| formula | space group | theory | remark | result | experimental value |
|---|---|---|---|---|---|
| TcSrO3 | Pnma | HSE | - | electronic part of the relative permittivity (εel) 6.10; refractive index 2.47; double refraction 0.009; sub-bandgap reflectance 0.180; electronic polarizability 9.30 Å³ per formula unit | - |
| La2Pt2O7 | Fd-3m | r²SCAN | - | electronic part of the relative permittivity (εel) 6.94; ionic dielectric constant ε_ion 9.27; refractive index 2.63; double refraction 0.000; sub-bandgap reflectance 0.202; electronic polarizability 23.2 Å³ per formula unit | - |
| C2H7CeO8S | P-1 | HSE | - | electronic part of the relative permittivity (εel) 2.63; refractive index 1.62; double refraction 0.073; sub-bandgap reflectance 0.056; electronic polarizability 15.2 Å³ per formula unit | - |
| copper aluminum ditelluride | I-42d | HSE | - | electronic part of the relative permittivity (εel) 7.80; refractive index 2.79; double refraction 0.002; sub-bandgap reflectance 0.224; electronic polarizability 17.9 Å³ per formula unit | refractive index 3.3 (chalcopyrite) |
| C6H8AgIN2 | P-1 | r2SCAN and r2SCAN+rVV10 | - | electronic part of the relative permittivity (εel) 3.30; ionic dielectric constant ε_ion 0.91; refractive index 1.82; double refraction 0.179; sub-bandgap reflectance 0.084; electronic polarizability 21.4 Å³ per formula unit | - |
| BiAsTeSe2 | R3m | r2SCAN and r2SCAN+rVV10 | - | electronic part of the relative permittivity (εel) 23.3; ionic dielectric constant ε_ion 94.8; refractive index 4.83; double refraction 1.225; sub-bandgap reflectance 0.431; electronic polarizability 29.2 Å³ per formula unit | - |
| In2ZnSeS3 | P1 | r2SCAN and r2SCAN+rVV10 | - | electronic part of the relative permittivity (εel) 5.92; ionic dielectric constant ε_ion 3.37; refractive index 2.43; double refraction 0.019; sub-bandgap reflectance 0.174; electronic polarizability 25.4 Å³ per formula unit | - |
| Zn4B2S6O25 | P-3 | HSE | - | electronic part of the relative permittivity (εel) 2.64; refractive index 1.63; double refraction 0.008; sub-bandgap reflectance 0.057; electronic polarizability 35.2 Å³ per formula unit | - |
| rubidium dihydrogen phosphate | I-42d | r²SCAN | has imaginary modes | electronic part of the relative permittivity (εel) 2.29; refractive index 1.51; double refraction 0.039; sub-bandgap reflectance 0.042; electronic polarizability 7.47 Å³ per formula unit; max. polar LO freq. 1385 cm⁻¹ | refractive index 1.4767 (at 650 nm, along c) |
| Y2(CN2)3 | R-3c | HSE | - | electronic part of the relative permittivity (εel) 3.35; refractive index 1.83; double refraction 0.509; sub-bandgap reflectance 0.086; electronic polarizability 18.8 Å³ per formula unit | - |
| Ga2BiSe4 | P4/nnc | r2SCAN and r2SCAN+rVV10 | - | electronic part of the relative permittivity (εel) 7.98; ionic dielectric constant ε_ion 8.10; refractive index 2.83; double refraction 0.060; sub-bandgap reflectance 0.228; electronic polarizability 31.5 Å³ per formula unit | - |
| FeVP4O14 | P1 | r2SCAN+U and HSE06 | - | electronic part of the relative permittivity (εel) 3.52; ionic dielectric constant ε_ion 9.58; refractive index 1.88; double refraction 0.172; sub-bandgap reflectance 0.093; electronic polarizability 27.9 Å³ per formula unit | - |
| MgTeO4 | P2/c | HSE | - | electronic part of the relative permittivity (εel) 3.46; refractive index 1.86; double refraction 0.152; sub-bandgap reflectance 0.091; electronic polarizability 7.11 Å³ per formula unit | - |
| Rb3OI | P63/mmc | r2SCAN and r2SCAN+rVV10 | - | electronic part of the relative permittivity (εel) 3.04; ionic dielectric constant ε_ion 5.36; refractive index 1.74; double refraction 0.015; sub-bandgap reflectance 0.074; electronic polarizability 16.5 Å³ per formula unit | - |
| TiMnCu2S4 | I-42m | HSE | - | electronic part of the relative permittivity (εel) 7.84; refractive index 2.80; double refraction 0.137; sub-bandgap reflectance 0.224; electronic polarizability 25.6 Å³ per formula unit | - |
| K2NiF4-type ZrBa2O4 | - | r²SCAN | - | electronic part of the relative permittivity (εel) 4.15; ionic dielectric constant ε_ion 31.4; refractive index 2.04; double refraction 0.032; sub-bandgap reflectance 0.117; electronic polarizability 14.5 Å³ per formula unit | - |
| lutetium calcium oxyborate | Cm | r²SCAN | - | electronic part of the relative permittivity (εel) 3.04; ionic dielectric constant ε_ion 7.22; refractive index 1.74; double refraction 0.037; sub-bandgap reflectance 0.073; electronic polarizability 21.2 Å³ per formula unit | - |
| RhAsS | P213 | r²SCAN | - | electronic part of the relative permittivity (εel) 16.8; ionic dielectric constant ε_ion 3.32; refractive index 4.10; double refraction 0.000; sub-bandgap reflectance 0.370; electronic polarizability 9.83 Å³ per formula unit | - |
| tribarium tungstate | R-3 | r²SCAN | - | electronic part of the relative permittivity (εel) 3.84; ionic dielectric constant ε_ion 13.0; refractive index 1.96; double refraction 0.040; sub-bandgap reflectance 0.105; electronic polarizability 21.5 Å³ per formula unit | - |
| Nb2Tl5S4Cl9 | Immm | r2SCAN and r2SCAN+rVV10 | has imaginary modes | electronic part of the relative permittivity (εel) 4.77; refractive index 2.18; double refraction 0.119; sub-bandgap reflectance 0.138; electronic polarizability 68.1 Å³ per formula unit; max. polar LO freq. 585 cm⁻¹ | - |
| Sr2CrTaO6 | Fm-3m | HSE | - | electronic part of the relative permittivity (εel) 4.42; refractive index 2.10; double refraction 0.000; sub-bandgap reflectance 0.126; electronic polarizability 15.7 Å³ per formula unit | - |
| RbC2N7O6 | P-1 | r²SCAN | - | electronic part of the relative permittivity (εel) 2.45; ionic dielectric constant ε_ion 1.48; refractive index 1.56; double refraction 0.101; sub-bandgap reflectance 0.048; electronic polarizability 16.9 Å³ per formula unit | - |
| K2AlF5 | P4/mmm | r²SCAN | - | electronic part of the relative permittivity (εel) 1.81; ionic dielectric constant ε_ion 3.39; refractive index 1.34; double refraction 0.023; sub-bandgap reflectance 0.022; electronic polarizability 6.51 Å³ per formula unit | - |
| RuFeTe4 | P2/m | r²SCAN | - | electronic part of the relative permittivity (εel) 19.3; ionic dielectric constant ε_ion 6.63; refractive index 4.39; double refraction 0.569; sub-bandgap reflectance 0.395; electronic polarizability 27.3 Å³ per formula unit | - |
| bismuth scandate | R3m | HSE | - | electronic part of the relative permittivity (εel) 4.48; refractive index 2.12; double refraction 0.053; sub-bandgap reflectance 0.128; electronic polarizability 9.41 Å³ per formula unit | - |
| Mg3Te2Se | Cc | r2SCAN and r2SCAN+rVV10 | - | electronic part of the relative permittivity (εel) 4.79; ionic dielectric constant ε_ion 2.34; refractive index 2.19; double refraction 0.002; sub-bandgap reflectance 0.139; electronic polarizability 24.6 Å³ per formula unit | - |
| SnBSe3 | P1 | r2SCAN and r2SCAN+rVV10 | - | electronic part of the relative permittivity (εel) 9.37; ionic dielectric constant ε_ion 9.03; refractive index 3.06; double refraction 0.954; sub-bandgap reflectance 0.258; electronic polarizability 21.7 Å³ per formula unit | - |
| AgTlSe | Pnma | HSE | - | electronic part of the relative permittivity (εel) 12.1; refractive index 3.48; double refraction 0.226; sub-bandgap reflectance 0.306; electronic polarizability 14.0 Å³ per formula unit | - |
| GeTe2F12 | Pnnm | r²SCAN | - | electronic part of the relative permittivity (εel) 2.18; ionic dielectric constant ε_ion 4.71; refractive index 1.47; double refraction 0.097; sub-bandgap reflectance 0.037; electronic polarizability 16.4 Å³ per formula unit | - |
| Cs6OCl4 | R-3c | HSE | - | electronic part of the relative permittivity (εel) 2.62; refractive index 1.62; double refraction 0.001; sub-bandgap reflectance 0.056; electronic polarizability 34.4 Å³ per formula unit | - |
| Na3VOS3 | Pnma | r²SCAN | - | electronic part of the relative permittivity (εel) 3.83; ionic dielectric constant ε_ion 4.26; refractive index 1.96; double refraction 0.249; sub-bandgap reflectance 0.105; electronic polarizability 19.5 Å³ per formula unit | - |
| MnRbAs | P4/nmm | r2SCAN+rVV10 and HSE06 | - | electronic part of the relative permittivity (εel) 6.66; ionic dielectric constant ε_ion 2.98; refractive index 2.58; double refraction 0.425; sub-bandgap reflectance 0.195; electronic polarizability 12.2 Å³ per formula unit | - |